First-principles data

crystal & method & shortest C-Ir distance (adsorbate C, surface Ir) [angstrom] & longest carbon-carbon bond length in the adsorbate [angstrom] \\
\hline
cyclo[CCH2CH2CHCHCH2CH2CH]* on Ir(111) & rev-vdW-DF2 & 2.05 & 1.55 \\